First-principles data

When a sheet of CuI [P4/nmm] (1 layer) is calculated with GLLB-SC (remark: doubtful), the hole mass (harmonic mean over directions) is 0.640 m_e.
We ran GGA-PBE on a (11-20) slab of rhombohedral Al2Ga3Sb5 [No. 160] (6.6 Å thick film) and found that its ionization potential is 4.71 eV.